[PBEsol] GeSSe [I2₁2₁2₁]: atomic volume = 25.2 Å³ per atom
[r2SCAN] Nb₃Ta₄ [P6/mmm], -1.2% biaxial strain in the (0001) plane: out-of-plane strain normal to (0001) = 1.036 %
[PET-OMat-S (machine-learned potential)] TaZr₃N₄ [Pmm2]: E_f = -1.60 eV/atom
[PBEsol] AgGa2Zn5 [I4/mmm]: E_f = 0.03 eV/atom